Computed values

## rhombohedral NiSc7Cl12 (R-3, No. 148), Zr-on-Sc substitution (ZrSc) (next to 6 Cl), 1/14 substitution
r2SCAN results
substitution energy: 1.82 eV

## monoclinic RuSc2GeSi(010) (C2/m, No. 12), 4.0-Å-thick slab
r2SCAN results
work function: 3.97 eV

## Mg3ZnAl3 (P63/m), (10-11) surface, 7.7 Å film
r2SCAN results
calculated band gap: 0.00 eV

## Ta4GeSi, film with its surfaces parallel to the (101) planes, ~8 Å thick, outermost Ge replaced by Pd
HSE06 results
calculated band gap: 0.00 eV

## monoclinic MoNb2HfC4 (C2/m, No. 12)
r2SCAN results
density of states within about 0.2 eV of the Fermi level: 0.405 states/eV per atom

## CuAl3 (R-3m), (11-20) surface, 4.2 Å film
optB86b-vdW results
remark: doubtful: it includes the strain energy of another functional's geometry
surface energy: 1.23 J/m²

## orthorhombic InGaSbBi (I212121, No. 24)
r2SCAN results
formation energy: -0.13 eV per atom

## triclinic Cr3KO8 (P-1, No. 2), neutral O self-interstitial (O_i), supercell of 36 atoms
r2SCAN results
net spin moment of the cell: 9 μB
largest spin moment on one atom: 2.372 μB